Simulation summary

tetragonal CoFeS2 (No. 115)
functional: GAM
remark: doubtful: it includes the strain energy of another functional's geometry
E_mix (ref. FeS and CoS, both P4/nmm): -28.35 meV atom⁻¹